We ran rev-vdW-DF2 on HfTiBr3Cl3 (P31m) (1 + 1 superlattice) (remark: doubtful: the k-mesh, or the interpolation on it, may be too coarse) and found that its spin polarization ratio near the Fermi energy is 49.50 % and its max. atomic spin moment ms is 0.505 μ_B.
We ran PBEsol on ZrHfSiGeSe₈ (P2) (SL with (m, n) = (2, 2)) and found that its density of electronic states g(E) within roughly 0.4 eV on either side of the Fermi level is 0.240 states/eV per atom.
When ZnGa2S4 (P-42m) is calculated with HSE06, the effective mass of electrons is 0.23 mₑ.
When Sc2GeTe (R-3m) is calculated with PBEsol, the mean atomic volume is 22.5 A^3/atom.
We ran mBEEF on GaAlCu₂Sr₂N₂ (P4mm) (SL with (m, n) = (1, 1)) (remark: doubtful: it includes the strain energy of another functional's geometry) and found that its ΔEf is -0.55 eV atom⁻¹.
We ran HISS+SOC on CrMnWReTa₄ (Pmm2) (SL with (m, n) = (1, 1)) and found that its density of electronic states g(E) within roughly 0.4 eV on either side of the Fermi level is 0.387 states/eV per atom.
When Cu₆PtPdMg₄ (R3̄m) (SL with (m, n) = (2, 2)) is calculated with r²SCAN, the density of electronic states g(E) within roughly 0.4 eV on either side of the Fermi level is 0.309 states/eV per atom.
We ran r²SCAN on InAu₃Cu₃Ag (P6̄m2) (SL with (m, n) = (1, 1)) and found that its crystallographic density Dx is 13.07 g cm⁻³, its average nearest-neighbor distance ⟨dNN⟩ is 2.772 Å, its unit cell dimension a is 5.739 Å, its cell parameter along the c axis is 4.471 Å, its mean Cu–neighbor distance (12 nearest neighbors) is 2.822 Å and its mean Au–neighbor distance (12 nearest neighbors) is 2.824 Å.
When Ge₄SSe₃ (Pm) is calculated with r²SCAN+rVV10, the mean atomic volume is 23.0 A^3/atom.
When PbAgLa₂ (Fm3̄m) is calculated with PBEsol, the ΔEf is -0.44 eV atom⁻¹.
When Pt₂Co₈WMo (P4̄m2) (SL with (m, n) = (1, 1)) is calculated with r²SCAN (remark: doubtful), the ΔEf is -0.02 eV atom⁻¹.
When Sn₂CaSe₃ (P3̄m1) is calculated with HSE06, the effective mass of electrons is 0.18 mₑ.
When SnPb₃Te₄ (C2/m) is calculated with SevenNet-0 (machine-learned potential), the elastic Debye temperature θD is 173.3 K.
We ran TM on KCs₅SbAs (P3m1) (SL with (m, n) = (2, 2)) and found that its density of electronic states g(E) within roughly 0.4 eV on either side of the Fermi level is 0.644 states/eV per atom.
When Bi₂PdCs₂ (Cmcm) is calculated with PBE0, the calculated E_gap is 1.65 eV.
When Mo₂SiP (P2₁/c) (SL with (m, n) = (2, 2)) is calculated with PBEsol+DMFT, the largest long-lived d-shell local moment in the paramagnetic state is 0.146 μ_B, the largest instantaneous d-shell moment m_inst is 1.756 μ_B and the effective mass enhancement is 1.139.